When SrMgCoP2O8 in P-1 is calculated with r²SCAN+U, the electric field gradient (EFG) Vzz at strontium nuclei is 6.77 ×10²¹ V/m², the EFG asymmetry parameter η at the Sr site is 0.99, the magnitude of the Sr quadrupole coupling constant is 49.9 MHz, the frequency of the uppermost Sr NQR line is 7.62 MHz, the electric field gradient (EFG) Vzz at magnesium nuclei is -1.99 ×10²¹ V/m² and the EFG asymmetry parameter η at the Mg site is 0.42. When NbFeTe2 in P21/c is calculated with r²SCAN+rVV10, the μ0M is 0.24 T and the spin polarization ratio at the Fermi level is 32 %.